Simulation summary

| Crystal | Symmetry | Functional | Result |
|---|---|---|---|
| Rb6OCl3 | R-3c | r2SCAN+rVV10 | absolute value of the nuclear quadrupole coupling constant of oxygen 0.181 MHz; highest nuclear quadrupole resonance frequency of oxygen 0.054 MHz; electric field gradient Vzz at Cl -0.59 ×10²¹ V/m²; Cl quadrupolar asymmetry parameter ηQ 0.28; absolute value of the nuclear quadrupole coupling constant of chlorine 1.16 MHz; highest nuclear quadrupole resonance frequency of chlorine 0.586 MHz |
| LiOsCl6 | C2/m | r2SCAN+rVV10 | absolute value of the nuclear quadrupole coupling constant of osmium 117 MHz; highest nuclear quadrupole resonance frequency of osmium 59.7 MHz |